{"formula": "rhodium oxyhydroxide", "sg": "#160", "xc": "r²SCAN+rVV10", "ΔEf [eV/atom]": -1.01}